According to r²SCAN, a (110)-oriented surface of tetragonal MgZrZn2 (space group P4/mmm) (8.7 Å film) has a surface energy of 1.28 J/m². According to DFT-LDA, a (001)-oriented surface of tetragonal Ni4Al (space group I4/m) (5.3 Å film) (remark: doubtful: it includes the strain energy of another functional's geometry) has a surface energy of 2.80 J/m². According to GGA-PBEsol, a (11-20)-oriented surface of rhombohedral Ru2PtAg (space group R3m) (6.8 Å film) has a surface energy of 2.46 J/m². According to r²SCAN, a (110)-oriented surface of monoclinic RhAsP (space group P21/c) (8.0 Å film) has a surface energy of 1.56 J/m². At the HSE level, a (11-20)-oriented surface of hexagonal Ta4GaAlC2 (space group P-6m2) (7.7 Å film) (remark: doubtful: it includes the strain energy of another functional's geometry) shows a surface energy of 2.97 J/m². At the r²SCAN level, a (100)-oriented surface of tetragonal HfAg3 (space group P4/nmm) (8.0 Å film) shows a surface energy of 1.44 J/m². At the GGA-PBEsol level, a (10-10)-oriented surface of trigonal Fe2Co3Ge (space group P-3m1) (13.8 Å film) shows a surface energy of 2.59 J/m². At the EAM (force field) level, a (10-10)-oriented surface of hexagonal PtAg5 (space group P-62m) (17.0 Å film) shows a surface energy of 1.13 J/m². According to r²SCAN+SOC, a (10-10)-oriented surface of hexagonal Hf2AlB6 (space group P6/mmm) (18.5 Å film) (remark: doubtful: it includes the strain energy of another functional's geometry) has a surface energy of 3.39 J/m². According to PET-OMat-S (machine-learned potential), a (110)-oriented surface of tetragonal NiFe (space group I41/amd) (9.9 Å film) has a surface energy of 2.33 J/m². At the HISS level, a (101)-oriented surface of tetragonal Ca4Ga2N (space group I41/amd) (9.3 Å film) (remark: doubtful: it includes the strain energy of another functional's geometry) shows a surface energy of 0.73 J/m². At the r²SCAN level, a (100)-oriented surface of tetragonal Rb2RuCl4Br2 (space group I4/mmm) (3.6 Å film) (remark: doubtful: the reference from which the result counts may be unsound) shows a surface energy of 0.13 J/m².